| Compound | Space group | Case | Method | Remark | Result |
|---|---|---|---|---|---|
| In2Hf5 | C2/m | - | HSE | - | calculated energy band gap 0.0 eV |
| Ge2ZrF8 | C2/m | - | r²SCAN+rVV10 | doubtful | electron band mass 1.47 m0 |
| MoFr2Cl6 | Fm-3m | neutral Mo vacancy, 36-atom cell, from the pure elements | r²SCAN | - | formation energy E_f 8.4 eV |
| silver aluminium telluride (AgAlTe2) | I-42d | substitutional Mo on the Al site, 1 in 8 | LDA | doubtful: it includes the strain energy of another functional's geometry | ΔE_sub 3.6 eV |
| PtIrCa4 | C2/c | (0 0 1) surface plane, 5.2 Å film | r²SCAN | - | electronic density of states near the Fermi level (within about 0.2 eV) 0.497 states/eV per atom |
| Nb5Ta2TiC4 | P3m1 | substitutional Sc on the Ti site, 1 in 4 | r²SCAN | - | ΔE_sub 0.7 eV |
| Zn2Cd2S3Se | Pmm2 | - | r²SCAN | - | Voigt–Reuss–Hill shear modulus 23.70 GPa; E_VRH 63.54 GPa; ν_VRH 0.341; speed of sound (longitudinal, polycrystalline) 4.523 km s⁻¹; transverse sound velocity vt of the polycrystalline aggregate 2.224 km s⁻¹; Debye temperature from elastic wave velocities 261.5 K |
| Co2AlSi2 | P-3m1 | Mo substituting for Co, 16.7% Mo | mTASK | - | electronic density of states near the Fermi level (within about 0.4 eV) 0.439 states/eV per atom |
| TiWC2 | P31m | substitutional Ta on the Ti site (3-fold site), 1 in 9 | LDA | doubtful: it includes the strain energy of another functional's geometry | ΔE_sub 0.0 eV |
| V2CaO5 | Pmmn | - | PBEsol+DMFT | - | maximum long-time d-shell magnetic moment in the paramagnetic phase 0.990 μB; maximum short-time (τ = 0) d-shell moment 1.576 μB |
| Pd2B | Pnnm | substitutional N on the B site, 1 in 8 | r²SCAN | - | ΔE_sub 2.3 eV |
| MoVTi2C4 | R3m | substitutional Mn on the vanadium site, 1 in 4 | HISS | - | electronic density of states near the Fermi level (within about 0.4 eV) 0.179 states/eV per atom; spin polarisation near the Fermi level 8.69 %; largest on-site spin moment 3.233 μB |
| Zn6Se4TeS | C222 | - | GGA-PBEsol | - | compression modulus 62 GPa |
| ordered HgS0.5Te0.5 | P-4m2 | substitutional Cl on the Te site, 1 in 8 | HSE | - | calculated gap between the highest occupied and lowest unoccupied levels 0.000 eV |
| Al7AuSr2 | P4mm | neutral Al vacancy (site 4 of 5), 40-atom cell, from the pure elements | HSE | doubtful: it includes the strain energy of another functional's geometry | formation energy E_f 1.7 eV |
| GaSc3O | P63/mmc | (10-10) surface plane, 10.5 Å film | SevenNet-l3i5 (machine-learned potential) | - | surface energy per unit area 1.1 J/m2 |
| AlRu2LaO6 | Pmn21 | - | GGA-PBEsol | without LO-TO splitting | ω_max(Γ) 704 cm⁻¹ |
| InRbPo | Cmcm | (0 0 1) surface plane, 8.3 Å film | HSEsol | doubtful: this k-mesh is coarse for a metal | E_vac − E_CBM 2.8 eV |
| D019 SnTi3 | - | substitutional Nb on the Sn site, 1 in 6 | HSE | - | ΔE_sub 1.8 eV |
| Co3Ir5 | Cmmm | - | r²SCAN | - | electronic density of states near the Fermi level (within about 0.4 eV) 1.098 states/eV per atom; spin polarisation near the Fermi level -16.31 %; largest on-site spin moment 1.990 μB |
| Rh7Cr3 | C2/m | (1 0 0) surface plane, 13.2 Å film | r²SCAN | not the ground state; doubtful | electronic density of states near the Fermi level (within about 0.2 eV) 1.031 states/eV per atom; spin polarisation near the Fermi level 39.66 % |
| SnGa3La4 | Pmm2 | substitutional Cd on the Ga site (site 1 of 3), 1 in 12 | r²SCAN | - | ΔE_sub 1.0 eV |
| SnVS4 | C2/m | - | HISS | - | net spin moment 0.2 μ_B/atom |
| Pt3Zr2Se10 | P-3m1 | neutral Zr vacancy, 45-atom cell | rVV10 | - | electronic density of states near the Fermi level (within about 0.4 eV) 0.356 states/eV per atom |
| NbBSe | R-3m | neutral B vacancy, 24-atom cell | rev-vdW-DF2 | - | electronic density of states near the Fermi level (within about 0.4 eV) 0.318 states/eV per atom |
| Ca3Mg2Ga4 | C2/m | - | r²SCAN | - | cell volume per atom 24 Å³ per atom |
| BaAg4As2 | P42/mnm | (001) surface, 4.3 Å film | PET-MAD-S 1.6 (machine-learned potential) | - | surface energy per unit area 0.6 J/m2 |
| BiAg2BaAs | P4/nmm | - | TM | - | electronic density of states near the Fermi level (within about 0.4 eV) 0.275 states/eV per atom |
| NiIrGe2 | Pmc21 | - | HSE | - | calculated energy band gap 0.0 eV |
| IrNb2S6 | C2/m | - | r²SCAN+D3(BJ) | - | ΔEf -1.0 eV per atom |
| RuRh2Ga3 | P4/mmm | - | HISS | - | calculated energy band gap 0.0 eV |
| ZnPtCoMn | F-43m | substitutional Ga on the Co site, 1 in 8 | r²SCAN | - | electronic density of states near the Fermi level (within about 0.4 eV) 0.515 states/eV per atom; spin polarisation near the Fermi level -26.14 %; largest on-site spin moment 3.705 μB |